First-principles data

compound; case; functional; remark; Bader charge of Al (ground state) [e]; Bader charge of Al (with the core hole, counting its charge) [e]
AlN(0001), with three F for every four top Al atoms; "surface Al atom (bonded to F and 3 N; 1.7 Å below the adsorbate-free surface's top heavy atom) beside intact adsorbed BCl3, coverage 1.00 per nm²"; r2SCAN on r2SCAN+rVV10 geometries; "the slab has an unscreened polarization field; a bond of the surface opens"; 2.43; 2.77